Computed values

- Hf3Zr2S2Se8 (Cm), sheet, 1 layer: r2SCAN+D3(BJ) EA 5.06 eV
- (100) tetragonal ordered In₀.₂₅Ga₀.₇₅ surface (I4/mmm), film 10.2 angstroms in thickness: optB88-vdW (remark: doubtful: it includes the strain energy of another functional's geometry) surface formation energy 0.45 J/m²
- cubic GaFeMn₆N₂ (Fm-3m), P_N, site fraction 1/8: HSE06 total spin moment ms of the cell 99.18 μB, highest spin magnetic moment among all atomic sites 3.593 μB
- (110) cubic AuSrP surface (P2₁3), film 9.3 angstroms in thickness: PBEsol+D3 (remark: doubtful: it includes the strain energy of another functional's geometry) surface formation energy 1.00 J/m²
- orthorhombic NiCoGe₄ (Fmmm), Al_Ge, site fraction 1/16: HSE06 substitution energy E_sub -0.80 eV
- (100) monoclinic NiIrY₂ surface (P2₁/m), film 15.6 angstroms in thickness: LDA (remark: doubtful: it includes the strain energy of another functional's geometry) surface formation energy 1.32 J/m²
- monoclinic Ni₂Ir₂ZrHf (Pm): r2SCAN mass per unit volume 13.58 g cm⁻³, mean NN distance 2.596 angstrom, average distance d_avg from Hf to the 15 nearest atoms 3.008 angstrom, average distance d_avg from Zr to the 15 nearest atoms 3.010 angstrom
- tetragonal ordered Li₂S₀.₅Se₀.₅ (P4/mmm): optB88-vdW calculated widest gap in the density of states around EF 3.010 eV, calculated highest occupied to lowest unoccupied eigenvalue gap 3.010 eV
- Fr2KCl3 (P-3m1): HSE06 cell volume per atom 41.1 Å^3/atom
- orthorhombic ordered ZnCl₁.₅Br₀.₅ (Pmm2): HISS calculated widest gap in the density of states around EF 5.030 eV, calculated highest occupied to lowest unoccupied eigenvalue gap 5.030 eV
- orthorhombic SnCuYS₃ (Ama2), Ag_Cu, site fraction 1/6: SevenNet-l3i5 (machine-learned potential) substitution energy E_sub 0.46 eV
- (10-11) trigonal Co₂CdF₆ surface (P-31m), film 13.2 angstroms in thickness: HISS highest spin magnetic moment among all atomic sites 2.749 μB
- orthorhombic BiMg₂PO₆ (Cmcm): DD-r2SCANH calculated widest gap in the density of states around EF 6.537 eV, calculated highest occupied to lowest unoccupied eigenvalue gap 6.537 eV
- hexagonal InTi₂ (P6₃/mmc), neutral Oᵢ, supercell size: 36 atoms, reference: pure elements: BEEF-vdW (remark: doubtful: it includes the strain energy of another functional's geometry) formation energy -4.36 eV
- rhombohedral Al₃Pt₄Sc (R-3m), neutral Pt_Sc, supercell size: 32 atoms, reference: pure elements: r2SCAN+SOC (remark: doubtful: it includes the strain energy of another functional's geometry) formation energy 2.56 eV
- Rh4Pt5Zn (P4/mmm), (101) surface, 10.8 Å film: WC average DOS within approximately ±0.2 eV of the Fermi level 1.539 states/eV per atom
- tetragonal CuCo₄Sc₅ (P4/mmm): HISS calculated band gap 0.00 eV
- Pb6CdSnS8 (P2/m): HSE06 calculated widest gap in the density of states around EF 0.511 eV, calculated highest occupied to lowest unoccupied eigenvalue gap 0.511 eV
- Ti4MoC4 (I4/m): MACE-MPA-0 (machine-learned potential) cell volume per atom 11.2 Å^3/atom
- tetragonal ZnCuPt₂ (I4/mmm): PBEsol (remark: without LO-TO splitting) highest phonon wavenumber at q = 0 (without LO–TO splitting) 225 cm-1
- monoclinic ZnMgSr₄Sb₂As₂ (Cm): MACE-MPA-0+D3(BJ) (machine-learned potential) enthalpy of formation -0.93 eV per atom
- GeSi7 (Pmn21), In substituting for Ge, 1 in 4: LAK calculated widest gap in the density of states around EF 0.318 eV, calculated highest occupied to lowest unoccupied eigenvalue gap 0.000 eV
- cubic In₇Cu₃ (Im-3m), neutral Cu_In (4-fold site), supercell of 40 atoms: HSE06 average DOS within approximately ±0.4 eV of the Fermi level 0.318 states/eV per atom
- (100) tetragonal Ni₂SrP₂ surface (I4/mmm), film 15.6 angstroms in thickness: r2SCAN-L (remark: doubtful: it includes the strain energy of another functional's geometry) surface formation energy 1.02 J/m²
- Zr2ZnIn (P4/mmm), (110) surface, 4.3 Å film: LDA average DOS within approximately ±0.2 eV of the Fermi level 1.812 states/eV per atom
- Fe2Pt6Ni (Fmmm): PBEsol+DMFT max. long-lived d moment (PM state) 2.780 μB, largest instantaneous d-shell moment m_inst 2.959 μB
- orthorhombic Cd₂Re₅MnGe₄ (Cmmm): HISS (remark: not the ground state; doubtful: the cell and its end members may not have kept one structure) mixing enthalpy with respect to P6/mmm Mn₃CdGe₂ and P6/mmm Re₃CdGe₂ -54.58 meV per atom
- tetragonal NbScAs (P4/nmm), Hf_Sc, site fraction 1/8: HSE06 average DOS within approximately ±0.4 eV of the Fermi level 0.367 states/eV per atom
- hexagonal Al₃CuMg₃Ge₂ (P-62m): AM05 average DOS within approximately ±0.2 eV of the Fermi level 0.310 states/eV per atom
- cubic SnFe₃C (Pm-3m), As_Sn, site fraction 1/8: SCAN+rVV10 average DOS within approximately ±0.4 eV of the Fermi level 0.756 states/eV per atom
- tetragonal NbKCsFrO₄ (I-4): vdW-DF-cx enthalpy of formation -2.22 eV per atom
- (110) monoclinic CuHf₂Ge surface (P2₁/m), film 9.0 angstroms in thickness: HSE06 calculated band gap 0.00 eV